{"formula": "C14 HfAl2", "sg": "P63/mmc", "case": "(10-10) surface, 4.5 Å film", "xc": "DFT (PBEsol)", "specific surface energy [J/m2]": 1.8}
{"formula": "rutile stannic oxide", "xc": "DFT (PBEsol)", "cell parameter a [angstrom]": 4.773, "unit-cell parameter c [angstrom]": 3.217, "lab value": "a = 4.72, c = 3.16 Å (rutile type)"}
{"formula": "rhombohedral ordered Ge1.5Si1.5N4", "sg": "R3", "case": "neutral vacant Si site, 28 atoms per supercell", "xc": "HSE03", "calculated widest DOS gap near the Fermi level EF [eV]": 1.774, "calculated ε(lowest unoccupied) − ε(highest occupied) [eV]": 1.228, "total spin moment per cell [Bohr magnetons]": 4, "maximum local spin moment [Bohr magnetons]": 0.566}
{"formula": "tetragonal Zr2Ge2SeS", "sg": "P4mm", "case": "neutral vacant Se site, 24-site supercell, all Δμ = 0 relative to the elemental phases", "xc": "DFT-LDA", "formation enthalpy [eV]": 3.5}
{"formula": "orthorhombic Sr4Sn2BiSbP4", "sg": "Fmm2", "xc": "DFT (PBE)", "cell parameter a [angstrom]": 8.856, "lattice constant b [angstrom]": 8.868, "unit-cell parameter c [angstrom]": 18.07}
{"formula": "zinc-blende tantalum monocarbide(110) surface", "case": "6.8 Å thick film", "xc": "r2SCAN meta-GGA", "E_vac − E_VBM [eV]": 4.3}
{"formula": "CuAu-ordered Ga0.5Al0.5N", "sg": "P-4m2", "case": "neutral H at an interstitial site, 32-site supercell, all Δμ = 0 relative to the elemental phases", "xc": "DFT (PBE)", "remark": "doubtful: it includes the strain energy of another functional's geometry", "formation enthalpy [eV]": 3.3}
{"formula": "Ba2TiNbS6", "sg": "P-3m1", "xc": "MACE-MPA-0 (machine-learned potential)", "V/N [Å³/atom]": 24}
{"formula": "monoclinic CuAlW2O8", "sg": "C2/c", "xc": "DFT (PBEsol)", "ΔEf [eV atom⁻¹]": -2.1}
{"formula": "tetragonal Li2MnCoAs2", "sg": "P-4m2", "case": "Sn-on-As substitution, with 12.5% tin", "xc": "DFT (PBE)", "remark": "doubtful", "cell parameter a [angstrom]": 3.821, "unit-cell parameter c [angstrom]": 6.329, "doped-site bond distance d_avg, averaged over the 9 nearest neighbours [angstrom]": 2.714, "change in average atomic volume [%]": 2.350}
{"formula": "monoclinic HfSnSe2Te2", "sg": "Pm", "case": "2D form, 1L", "xc": "rev-vdW-DF2", "ΔEf [eV atom⁻¹]": -0.5}
{"formula": "trigonal Te (tellurium)", "sg": "P3_121", "case": "substitutional I, 1/27 substitution", "xc": "DFT (PBEsol)", "remark": "doubtful: it includes the strain energy of another functional's geometry", "substitution energy [eV]": -0.3}